PrCrO4 (space group #141) by r2SCAN → net spin moment 0.50 μB/atom
Na2CrF4 (space group #14), (010) slab, thickness t = 18.7 Å by SCAN+rVV10 → net spin moment 0.57 μB/atom
Hf2VS6 (space group #148) by rVV10 → net spin moment 0.11 μB/atom
Y2FeCo3 (space group #194), (10-10) slab, thickness t = 8.8 Å by r2SCAN → net spin moment 1.01 μB/atom